Simulation summary

With PBEsol against the same mixture relaxed again, we obtain for B3NbNi [Cmcm, no. 63] (compare: mixture) a PBEsol decomposition energy ΔE_decomp (compound minus competing-phase mixture) of 25 meV atom⁻¹.
With PBEsol against the same mixture relaxed again, we obtain for C2GaV4 [Cmcm, no. 63] (compare: mixture) a PBEsol decomposition energy ΔE_decomp (compound minus competing-phase mixture) of 61 meV atom⁻¹.
With PBEsol against the same mixture relaxed again, we obtain for MgAgAs-type AuScSn (compare: mixture) a PBEsol decomposition energy ΔE_decomp (compound minus competing-phase mixture) of -117 meV atom⁻¹.
With PBEsol against the same mixture relaxed again, we obtain for Cd2Pd5Tl [I4/mmm, no. 139] (compare: mixture) a PBEsol decomposition energy ΔE_decomp (compound minus competing-phase mixture) of 7 meV atom⁻¹.
With PBEsol against the same mixture relaxed again, we obtain for ScTi15N8 [Imm2] (compare: mixture) a PBEsol decomposition energy ΔE_decomp (compound minus competing-phase mixture) of 13 meV atom⁻¹.
With PBEsol against the same mixture relaxed again, we obtain for yttrium aluminium monoclinic (Al2O9Y4) (compare: mixture) a PBEsol decomposition energy ΔE_decomp (compound minus competing-phase mixture) of 43 meV atom⁻¹.
With PBEsol against the same mixture relaxed again, we obtain for B24InRu15 [P3m1, no. 156] (compare: mixture) a PBEsol decomposition energy ΔE_decomp (compound minus competing-phase mixture) of 107 meV atom⁻¹.
Calculations on Nb3Se8W [Cm, no. 8] (compare: mixture) with PBEsol against the same mixture relaxed again yield a PBEsol decomposition energy ΔE_decomp (compound minus competing-phase mixture) of 6 meV atom⁻¹.
Calculations on CN3Y8 [R-3m, no. 166] (compare: mixture) with PBEsol against the same mixture relaxed again yield a PBEsol decomposition energy ΔE_decomp (compound minus competing-phase mixture) of 18 meV atom⁻¹.
With PBEsol against the same mixture relaxed again, we obtain for LaMgSn2 [I-42m] (compare: mixture) a PBEsol decomposition energy ΔE_decomp (compound minus competing-phase mixture) of -24 meV atom⁻¹.